Computed values

Task: estimate the DFT (r2SCAN) result for ZrAsTe (P4/nmm).
Answer: electrical resistivity due to phonon scattering at 300 K along the least resistive direction 14.48 uOhm cm, ρ_max/ρ_min over crystal directions 27.47, r2SCAN electron-phonon resistivity at 77 K in the Ziman approximation 3.29 uOhm cm, phonon-limited (1/ρ)(dρ/dT) at T = 300 K from r2SCAN 0.363 % per K, Drude momentum relaxation time at T = 300 K calculated with r²SCAN 14.0 fs and intraband plasma energy at the r2SCAN level 4.04 eV